| compound | space group | system | theory | remark | isotropic HFCC for ¹³C [MHz] | ¹³C anisotropic hyperfine parameter b (A∥ = a + 2b) [MHz] |
|---|---|---|---|---|---|---|
| carbon (C) | Fd-3m | Mg_{C}–O_{C}, charge 0, spin 1, about Cs symmetry, nucleus: C with 3 C at 1.48 to 1.51 Å and 1 Mg at 1.83 Å, 3.23 Å from the atom with the most spin, mean of 2 alike | r2SCAN on HSE06 geometries | the ground state is unsure; in a test radical the isotropic part was over 25% off the all-electron value | 11.3 | 7.82 |
| 4H-carborundum | - | F_{C}–Ga_{Si}, 4H polytype, charge +1, spin 1/2, on the hexagonal site of Si and the quasi-cubic site of C, about C1 symmetry, nucleus: C with 4 Si at 1.85 to 1.89 Å, 1.85 Å from the atom with the most spin | r2SCAN on HSE06 geometries | this charge is never the stable one; in a test radical the isotropic part was over 25% off the all-electron value | 8.66 | 3.63 |